First-principles data

We ran PBEsol ΔSCF on HSE06 geometries on a Si atom (bonded to 3 O at 1.58 to 1.60 Å and 1 F at 1.68 Å; bonded to the added F; 2.0 Å into the amorphous SiO2 from the interface at the Ga face (0001) of GaN) at an O vacancy with added F (charge +1; 1.0 Å into the amorphous SiO2 from the interface at the Ga face (0001) of GaN) in a stack of SiO₂/GaN (polar faces) (remark: atoms' shifts narrowly missed their lab check; one small model of the interface; the frozen core made Si's shifts 12% too large in test molecules) and found that its Si 2p chemical shift from the average binding energy in the bulk-like region of the amorphous SiO₂ in the absence of the defect is 0.57 eV, its initial-state Si 2p CLS vs. the mean line of the defect-free a-SiO₂ interior is 0.81 eV and its Si 2p final-state shift, referenced to the mean peak position in the interior of the pristine amorphous SiO₂ is -0.24 eV.
We ran HSE06 on r2SCAN geometries on Cl-doped rutile GeO₂ (P42/mnm) with 3.12% of the O sites substituted (2.2×10²¹ cm⁻³) (neutral dopants on a regular lattice, r2SCAN cell of the dopant-free crystal, SOC off) (remark: not checked against measurements) and found that its EF − EC is 1.563 eV.